Calculated properties

gas-phase reaction Al(N(CH3)2)2Cp → Al(N(CH3)2)(CH3N)Cp + CH3
functional: ωB97M-V//PBE0-D3(BJ)
remark: not checked against measurements
ΔH_298K of reaction: 347.4 kJ mol⁻¹

pristine TiN(100), bis(cyclopentadienyl)dihydridomolybdenum adsorbed on a full inhibitor layer of bis(dimethylamino)dimethylsilane (bound by SiMe2(NMe2)2 → SiC4H12N* + C2H6N*; 1.1 per nm²), less one molecule per cell,, 1.78 nm² cell
functional: rev-vdW-DF2//r2SCAN+rVV10
remark: not checked against measurements
non-dissociative adsorption energy (negative if bound): -1.69 eV

bare AlN(10-10), Zr atom (bonded to 4 Cl, and to 2 N of the surface) of intact adsorbed ZrCl4, coverage 1.08 per nm²
functional: r2SCAN ΔSCF on r2SCAN+rVV10 geometries
remark: not checked against measurements; less sure, as electrons probably drifted into a level that the hole pulls down; less sure for a transition metal in a compound
zirconium 3d5/2 core-electron binding energy shift (ΔCEBE) from Zr bonded to 4 Cl in gaseous ZrCl₄: -2.09 eV
screening term in ΔEB(Zr 3d5/2) relative to Zr bound to 4 Cl in ZrCl₄(g): -1.75 eV

ZrCl₄ on dehydrated amorphous SiO₂ with strained, exposed Si and 1.4 free OH/nm², coverage 0.69 per nm², reacted: split into ZrCl3 (on O) and Cl (on Si), 1 Zr-Cl bond opened
functional: ωB97M-V//r2SCAN+rVV10
remark: the same calculation in r2SCAN+rVV10 missed its lab check; one small patch, and a learned potential made the glass; the surface is metastable, as it has a lower form; other products may be lower
E_ads for reactive adsorption from the gas phase (negative if exothermic): -2.95 eV

transition state of the gas-phase ligand exchange Mo(CH2CHCH2)Cp(CO)2 + AlCl3 → MoCpCl(CO)2 + Al(CH2CHCH2)Cl2, singlet path, step 1 of 2
functional: ωB97X-D3(BJ)
Mo–C separation for the bond that undergoes scission in the reaction: 2.21 angstrom
Mayer bond order of the Mo–C bond broken in the reaction: 1.49
Al–Cl separation for the bond that undergoes scission in the reaction: 2.18 angstrom
Mayer bond order of the Al–Cl bond broken in the reaction: 0.86
separation of the molybdenum and chlorine atoms between which the reaction forms a bond: 3.22 angstrom
molybdenum-chlorine bond order from Mayer analysis for the bond that the reaction forms: 0.23

MoF6 adsorbed on bare Ru(0001), coverage 0.99 per nm², intact
functional: RPA@PBEsol//r2SCAN+rVV10
remark: not checked against measurements; at best metastable, as a reacted form is lower in r2SCAN+rVV10
adsorption energy (negative if bound): -1.76 eV

amorphous ternary oxide containing indium and zinc in a mole ratio of 1 to 1, Zn atom (bonded to 4 O; 3.84 Å from the defect) at an O vacancy holding two H (charge +2; as one H on metal and a hydroxyl; the missing O was bonded to 2 In and 1 Zn; nearest metals Zn at 1.9 Å, In at 2.0 Å, In at 2.3 Å, In at 3.2 Å and In at 3.4 Å)
functional: r²SCAN
remark: such values missed their lab check; a learned potential made the glass
C_Q (e²qQ/h) of ⁶⁷Zn: 24.1 MHz
quadrupolar asymmetry parameter ηQ: 0.47

Pca2₁ HfO₂, (111) film at 0% biaxial strain, uniform polarization reversal with the polar and spacer layers swapping roles
functional: LDA
remark: the same calculation in r2SCAN+rVV10 missed its lab check; another path to the same state is lower; real films switch at far lower fields
intrinsic coercive field from the maximum slope of the switching path, forward: 19.6 MV/cm
intrinsic coercive field from max. dE/dP along the path, backward switching: 19.6 MV/cm

the gas-phase dissociation MoOClBr⁻ → MoOBr + Cl⁻
functional: ωB97M-V//ωB97X-D3(BJ)
remark: not checked against measurements
dissociation energy at 0 K: 3.09 eV

filled β-Mn-type Mo₃NPd₂, r2SCAN structure
functional: PBEsol + Boltzmann transport with a constant relaxation time
remark: the same calculation in r2SCAN missed its lab check on Hall coefficients for a constant mean free path; the mean Hall coefficient's sign depends on the scattering that is assumed
weak-field ordinary Hall coefficient at 295 K: -4.30 ×10⁻¹⁰ m³/C

Si(111), with one H on each top Si atom, ordered monolayer of the alkyne C20H38 (Si-H* + R-C≡CH → Si-CH=CHR*, R = octadecyl), 3.13 molecules per nm², 2 per cell
functional: rev-vdW-DF2
remark: this kind of calculation missed its lab check; such tilts were far too large
average tail tilt angle from the surface normal: 57.5 °

aqueous Si–N cleavage in a silicon nitride cluster model (ring Si(OH)₂NH(SiH₂NH)₃, site Si(OH)₂-NH, etching species OH⁻), 3 further explicit waters, etchant at 1 mol/L, associative path
functional: PBE0-D3(BJ)/SMD//B3LYP-D4
remark: this method missed its lab check; ωB97M-V's Si-N barriers are far below those from measured etch rates
Gibbs free energy barrier at 25 °C (largest rise from the reactants or any preceding minimum): 72.8 kJ mol⁻¹
log10(k_Eyring/s⁻¹) per bond at 25 °C with 1 mol/L etchant: 0.0

amorphous ternary oxide containing indium and gallium in a mole ratio of 1 to 1, Ga atom (bonded to 4 O; to 5 O without the defect; 3.56 Å from the defect) at an O vacancy holding one H (charge +1; as H on metal; the missing O was bonded to 2 In and 1 Ga; nearest metals Ga at 1.7 Å, In at 2.1 Å, In at 2.8 Å, Ga at 3.1 Å and Ga at 3.2 Å)
functional: HSE06 on r2SCAN geometries
remark: such values missed their lab check; a learned potential made the glass
C_Q(⁷¹Ga): -18.8 MHz

indium monoantimonide [No. 216], slip by 1/2[1-10] on the (111) plane, in the shuffle set, under 3% tensile strain along the plane's normal, counting the work against that constant stress
functional: r²SCAN
magnitude of the slip displacement vector: 4.635 angstrom

hexagonal SiC (4H, P6₃mc) with 3.0×10²¹ Ge atoms/cm³ occupying 6.25% of the Si positions, periodic array of neutral dopants, site beside 4 C (hexagonal), at the undoped r2SCAN lattice, site symmetry 3m, no spin-orbit coupling
functional: LAK on r2SCAN geometries
remark: not checked against measurements; another form is close in energy, and other methods may prefer it
conduction band velocity renormalization v/v_undoped at the nominal Fermi level for one electron per dopant (corrected for Brillouin-zone folding): 0.98
unfolded conduction-band spectral weight at the Fermi level expected for one electron per dopant: 98 %
Ge character of the CB (at EF for 1 e⁻ per dopant): 2.8 %
projected weight of the undoped conduction band on the atom to be replaced, at the level one electron per dopant would reach: 4.7 %

rearranged form of amorphous InGaZnO4 with OH, after adsorbing 5.2 HF per nm², reaction HF(g) → HF(surface, split or whole), 1.16 nm² cell
functional: HSE06//r2SCAN+rVV10
remark: not checked against measurements; a rebuilt layer, which a real surface needn't reach; one patch of a glass that a learned potential made
mean energy change of the reaction on going from zero to this coverage: -1.06 eV
avg. reaction energy, initial coverage 3.4 nm⁻², final coverage as stated: -0.87 eV